Simulation summary

When the (010) surface plane of In2ZrHf [P21/m] (10.2 Å thick film) is calculated with PBEsol, the density of states within about 0.2 eV of the Fermi level is 0.778 states/eV per atom. When the (111) surface plane of Sn2Ir [Fm-3m] (7.3 Å thick film) is calculated with r²SCAN, the density of states within about 0.2 eV of the Fermi level is 0.499 states/eV per atom. When C54 TiGe2 is calculated with r²SCAN, the density of states within about 0.2 eV of the Fermi level is 0.340 states/eV per atom. We ran BLYP on the (010) surface of FeNiB2 [Amm2] (8.4 Å film) and found that its density of states within about 0.2 eV of the Fermi level is 0.551 states/eV per atom, its spin polarisation near the Fermi level is -21.89 % and its largest spin moment on one atom is 1.752 μB.